Computed values

solid Cu4(C3F5O2)4 (C3F5O2 has SMILES O=C([O-])C(F)(F)C(F)(F)F), molecular crystal, space group P-1, 2 formula units per primitive cell, an ordered model of a disordered crystal
functional: r2SCAN-D4//rev-vdW-DF2
remark: the same calculation in rev-vdW-DF2 missed its lab check on differences between like compounds; melting and decomposition are ignored; this method overstates metal-organics' vapor pressures, on average over tenfold; the crystal's bond lengths may be wrong, to judge by measurements; a very soft mode may overstate the entropy and pressure
log10 vapour pressure (Pa) at 25 °C: -10.2
log10 vapour pressure (Pa) at 100 °C: -4.0
log10 vapour pressure (Pa) at 150 °C: -1.1
log10 vapour pressure (Pa) at 200 °C: 1.1
T_subl at p_sat = 1 Torr: 500 K

solid Ga2(C12H18N2O2)(Me)4 (C12H18N2O2 has SMILES CC([O-])=CC(C)=NCCN=C(C)C=C(C)[O-]), molecular crystal, space group P-1, 1 formula unit per primitive cell, hypothetical packing copied from the Al analogue
functional: r2SCAN+rVV10//rev-vdW-DF2
remark: the same calculation in rev-vdW-DF2 missed its lab check on differences between like compounds; melting and decomposition are ignored
log10 vapour pressure (Pa) at 25 °C: -8.1
log10 vapour pressure (Pa) at 125 °C: -1.4
log10 vapour pressure (Pa) at 175 °C: 0.9
log10 vapour pressure (Pa) at 225 °C: 2.6
T_subl at p_sat = 1 Torr: 482 K

solid Al2(dmae)2(Me)4, molecular crystal, space group Pccn, 4 formula units per primitive cell, hypothetical packing copied from the In analogue
functional: r2SCAN+rVV10//rev-vdW-DF2
remark: the same calculation in rev-vdW-DF2 missed its lab check on differences between like compounds; melting and decomposition are ignored
log10 vapour pressure (Pa) at 25 °C: -4.0
log10 vapour pressure (Pa) at 75 °C: -0.9
log10 vapour pressure (Pa) at 125 °C: 1.4
log10 vapour pressure (Pa) at 175 °C: 3.1
T_subl at p_sat = 1 Torr: 418 K

Ir(acac)3 in the solid state, molecular crystal, space group P21/c, 4 formula units per primitive cell, hypothetical packing copied from the Cr analogue
functional: PBE0-D4//rev-vdW-DF2
remark: the same calculation in rev-vdW-DF2 missed its lab check on differences between like compounds; melting and decomposition are ignored; this method overstates metal-organics' vapor pressures, on average over tenfold
log10 vapour pressure (Pa) at 25 °C: -3.5
log10 vapour pressure (Pa) at 125 °C: 2.1
log10 vapour pressure (Pa) at 175 °C: 4.0
log10 vapour pressure (Pa) at 225 °C: 5.4
T_subl at p_sat = 1 Torr: 398 K

solid In(acac)3, molecular crystal, space group P21/c, 4 formula units per primitive cell, hypothetical packing copied from the Cr analogue
functional: rev-vdW-DF2
remark: this method missed its lab check on differences between like compounds; melting and decomposition are ignored; this method overstates metal-organics' vapor pressures, on average over tenfold; a very soft mode may overstate the entropy and pressure; this functional's sublimation energies depend on the pseudopotentials
log10 vapour pressure (Pa) at 25 °C: -3.2
log10 vapour pressure (Pa) at 50 °C: -1.3
log10 vapour pressure (Pa) at 100 °C: 1.6
log10 vapour pressure (Pa) at 150 °C: 3.9
T_subl at p_sat = 1 Torr: 383 K

solid Hf2(C6H18N4Si)2(NMe2)4 (C6H18N4Si has SMILES CN(C)[Si]([N-2])(N(C)C)N(C)C), molecular crystal, space group P21/c, 2 formula units per primitive cell
functional: r2SCAN+rVV10//rev-vdW-DF2
remark: the same calculation in rev-vdW-DF2 missed its lab check on differences between like compounds; melting and decomposition are ignored
log10 vapour pressure (Pa) at 25 °C: -13.7
log10 vapour pressure (Pa) at 175 °C: -2.1
log10 vapour pressure (Pa) at 225 °C: 0.1
log10 vapour pressure (Pa) at 275 °C: 2.0
T_subl at p_sat = 1 Torr: 552 K

solid Al(C17H32N3)(Me)2 (C17H32N3 has SMILES CCN(CC)C(=NC1CCCCC1)[N-]C1CCCCC1), molecular crystal, space group C2/c, 2 formula units per primitive cell
functional: PBE0-D4//rev-vdW-DF2
remark: the same calculation in rev-vdW-DF2 missed its lab check on differences between like compounds; melting and decomposition are ignored; this method overstates metal-organics' vapor pressures, on average over tenfold
log10 vapour pressure (Pa) at 25 °C: -2.3
log10 vapour pressure (Pa) at 150 °C: 3.6
log10 vapour pressure (Pa) at 200 °C: 5.1
log10 vapour pressure (Pa) at 250 °C: 6.2
T_subl at p_sat = 1 Torr: 382 K

solid Ga2(NHtBu)2Cl4, molecular crystal, space group P21/c, 2 formula units per primitive cell
functional: r2SCAN+rVV10//rev-vdW-DF2
remark: the same calculation in rev-vdW-DF2 missed its lab check on differences between like compounds; melting and decomposition are ignored; a very soft mode may overstate the entropy and pressure
log10 vapour pressure (Pa) at 25 °C: -4.5
log10 vapour pressure (Pa) at 100 °C: -0.2
log10 vapour pressure (Pa) at 150 °C: 1.8
log10 vapour pressure (Pa) at 200 °C: 3.3
T_subl at p_sat = 1 Torr: 433 K

solid W(C2H4)2(CO)4, molecular crystal, space group Aea2, 2 formula units per primitive cell
functional: r2SCAN+rVV10//rev-vdW-DF2
remark: the same calculation in rev-vdW-DF2 missed its lab check on differences between like compounds; melting and decomposition are ignored
log10 vapour pressure (Pa) at -25 °C: -1.4
log10 vapour pressure (Pa) at 25 °C: 1.4
log10 vapour pressure (Pa) at 75 °C: 3.4
T_subl at p_sat = 1 Torr: 314 K

Al(acac)3 in the solid state, molecular crystal, space group P21/c, 4 formula units per primitive cell
functional: rev-vdW-DF2
remark: this method missed its lab check on differences between like compounds; melting and decomposition are ignored; this method overstates metal-organics' vapor pressures, on average over tenfold; a very soft mode may overstate the entropy and pressure; this functional's sublimation energies depend on the pseudopotentials
log10 vapour pressure (Pa) at 25 °C: -3.4
log10 vapour pressure (Pa) at 75 °C: 0.0
log10 vapour pressure (Pa) at 125 °C: 2.5
log10 vapour pressure (Pa) at 175 °C: 4.5
T_subl at p_sat = 1 Torr: 390 K

Hf(BH4)4 as a crystalline solid, molecular crystal, space group P-43m, 1 formula unit per primitive cell, hypothetical packing copied from the Zr analogue
functional: PBE0-D4//rev-vdW-DF2
remark: the same calculation in rev-vdW-DF2 missed its lab check on differences between like compounds; melting and decomposition are ignored; the crystal has an imaginary mode
log10 vapour pressure (Pa) at -25 °C: 3.3
log10 vapour pressure (Pa) at 25 °C: 5.0
log10 vapour pressure (Pa) at 75 °C: 6.1
T_subl at p_sat = 1 Torr: 222 K

solid Cu2(C14H25N2O)2 (C14H25N2O has SMILES COC(=NC1CCCCC1)[N-]C1CCCCC1), molecular crystal, space group P21/c, 2 formula units per primitive cell
functional: r2SCAN+rVV10//rev-vdW-DF2
remark: the same calculation in rev-vdW-DF2 missed its lab check on differences between like compounds; melting and decomposition are ignored; a very soft mode may overstate the entropy and pressure
log10 vapour pressure (Pa) at 25 °C: -15.8
log10 vapour pressure (Pa) at 225 °C: -0.5
log10 vapour pressure (Pa) at 275 °C: 1.5
log10 vapour pressure (Pa) at 325 °C: 3.2
T_subl at p_sat = 1 Torr: 565 K

solid C4H9F3Si (SMILES C[Si](C)(C)C(F)(F)F), molecular crystal, space group P21/m, 2 formula units per primitive cell
functional: r2SCAN-D4//rev-vdW-DF2
remark: the same calculation in rev-vdW-DF2 missed its lab check on differences between like compounds; melting and decomposition are ignored
log10 vapour pressure (Pa) at -100 °C: -0.1
log10 vapour pressure (Pa) at -50 °C: 3.2
log10 vapour pressure (Pa) at 0 °C: 5.2
log10 vapour pressure (Pa) at 25 °C: 5.9
T_subl at p_sat = 1 Torr: 204 K

solid Zn(C9H16NO)2 (C9H16NO has SMILES CCCCN=C(C)C=C(C)[O-]), molecular crystal, space group P-1, 2 formula units per primitive cell
functional: rev-vdW-DF2
remark: this method missed its lab check on differences between like compounds; melting and decomposition are ignored; this method overstates metal-organics' vapor pressures, on average over tenfold; this functional's sublimation energies depend on the pseudopotentials
log10 vapour pressure (Pa) at 25 °C: -6.0
log10 vapour pressure (Pa) at 125 °C: 0.3
log10 vapour pressure (Pa) at 175 °C: 2.4
log10 vapour pressure (Pa) at 225 °C: 4.1
T_subl at p_sat = 1 Torr: 440 K

Co(acac)3 in the solid state, molecular crystal, space group P21/c, 4 formula units per primitive cell
functional: r2SCAN-D4//rev-vdW-DF2
remark: the same calculation in rev-vdW-DF2 missed its lab check on differences between like compounds; melting and decomposition are ignored; this method overstates metal-organics' vapor pressures, on average over tenfold
log10 vapour pressure (Pa) at 25 °C: -3.3
log10 vapour pressure (Pa) at 100 °C: 1.2
log10 vapour pressure (Pa) at 150 °C: 3.3
log10 vapour pressure (Pa) at 200 °C: 4.9
T_subl at p_sat = 1 Torr: 393 K

solid Mg(C5H5)2, molecular crystal, space group P21/c, 2 formula units per primitive cell, hypothetical packing copied from the Fe analogue
functional: PBE0-D4//rev-vdW-DF2
remark: the same calculation in rev-vdW-DF2 missed its lab check on differences between like compounds; melting and decomposition are ignored; this method overstates metal-organics' vapor pressures, on average over tenfold; a very soft mode may overstate the entropy and pressure
log10 vapour pressure (Pa) at 0 °C: 1.6
log10 vapour pressure (Pa) at 25 °C: 2.7
log10 vapour pressure (Pa) at 50 °C: 3.6
log10 vapour pressure (Pa) at 100 °C: 5.0
T_subl at p_sat = 1 Torr: 284 K

solid Cu2(iPr-guan)2, molecular crystal, space group C2221, 2 formula units per primitive cell
functional: r2SCAN-D4//rev-vdW-DF2
remark: the same calculation in rev-vdW-DF2 missed its lab check on differences between like compounds; melting and decomposition are ignored; this method overstates metal-organics' vapor pressures, on average over tenfold
log10 vapour pressure (Pa) at 25 °C: -2.8
log10 vapour pressure (Pa) at 100 °C: 1.3
log10 vapour pressure (Pa) at 150 °C: 3.2
log10 vapour pressure (Pa) at 200 °C: 4.7
T_subl at p_sat = 1 Torr: 393 K

Fe2(CO)6(S2) as a crystalline solid, molecular crystal, space group P-1, 2 formula units per primitive cell
functional: r2SCAN-D4//rev-vdW-DF2
remark: the same calculation in rev-vdW-DF2 missed its lab check on differences between like compounds; melting and decomposition are ignored; this method overstates metal-organics' vapor pressures, on average over tenfold
log10 vapour pressure (Pa) at -25 °C: -1.1
log10 vapour pressure (Pa) at 25 °C: 1.8
log10 vapour pressure (Pa) at 75 °C: 3.8
T_subl at p_sat = 1 Torr: 305 K

ZrCl4 as a crystalline solid, chain structure, space group P2/c, 2 formula units per primitive cell
functional: r2SCAN+rVV10//rev-vdW-DF2
remark: the same calculation in rev-vdW-DF2 missed its lab check on differences between like compounds; melting and decomposition are ignored
log10 vapour pressure (Pa) at 25 °C: -3.7
log10 vapour pressure (Pa) at 75 °C: -1.0
log10 vapour pressure (Pa) at 125 °C: 0.9
log10 vapour pressure (Pa) at 175 °C: 2.4
T_subl at p_sat = 1 Torr: 437 K

solid Ga2(dmae)2(Me)4, molecular crystal, space group Pna21, hypothetical packing copied from the In analogue
functional: r2SCAN+rVV10//rev-vdW-DF2
remark: the same calculation in rev-vdW-DF2 missed its lab check on differences between like compounds; melting and decomposition are ignored
log10 vapour pressure (Pa) at 25 °C: -2.7
log10 vapour pressure (Pa) at 50 °C: -1.1
log10 vapour pressure (Pa) at 100 °C: 1.4
log10 vapour pressure (Pa) at 150 °C: 3.2
T_subl at p_sat = 1 Torr: 392 K

solid C12H28GeO4 (SMILES CC(C)[O][Ge]([O]C(C)C)([O]C(C)C)[O]C(C)C), molecular crystal, space group I41/a, 2 formula units per primitive cell
functional: rev-vdW-DF2
remark: this method missed its lab check on differences between like compounds; melting and decomposition are ignored; this functional's sublimation energies depend on the pseudopotentials
log10 vapour pressure (Pa) at 0 °C: -1.0
log10 vapour pressure (Pa) at 25 °C: 0.6
log10 vapour pressure (Pa) at 50 °C: 2.0
log10 vapour pressure (Pa) at 100 °C: 4.2
T_subl at p_sat = 1 Torr: 325 K

solid BCl3, molecular crystal, space group P63/m, 2 formula units per primitive cell
functional: rev-vdW-DF2
remark: this method missed its lab check on differences between like compounds; melting and decomposition are ignored; this functional's sublimation energies depend on the pseudopotentials
log10 vapour pressure (Pa) at -150 °C: -3.2
log10 vapour pressure (Pa) at -100 °C: 1.6
log10 vapour pressure (Pa) at -50 °C: 4.2
log10 vapour pressure (Pa) at 25 °C: 6.3
T_subl at p_sat = 1 Torr: 182 K

solid Al(thf)Br3, molecular crystal, space group P21, an ordered model of a disordered crystal
functional: PBE0-D4//rev-vdW-DF2
remark: the same calculation in rev-vdW-DF2 missed its lab check on differences between like compounds; melting and decomposition are ignored; this method overstates metal-organics' vapor pressures, on average over tenfold
log10 vapour pressure (Pa) at 25 °C: -2.1
log10 vapour pressure (Pa) at 75 °C: 0.4
log10 vapour pressure (Pa) at 125 °C: 2.3
log10 vapour pressure (Pa) at 175 °C: 3.7
T_subl at p_sat = 1 Torr: 393 K

solid Fe(PH3)(CO)4, molecular crystal, space group Cc, 2 formula units per primitive cell
functional: rev-vdW-DF2
remark: this method missed its lab check on differences between like compounds; melting and decomposition are ignored; this method overstates metal-organics' vapor pressures, on average over tenfold; this functional's sublimation energies depend on the pseudopotentials
log10 vapour pressure (Pa) at -50 °C: -1.2
log10 vapour pressure (Pa) at 0 °C: 1.9
log10 vapour pressure (Pa) at 25 °C: 3.0
log10 vapour pressure (Pa) at 50 °C: 4.0
T_subl at p_sat = 1 Torr: 278 K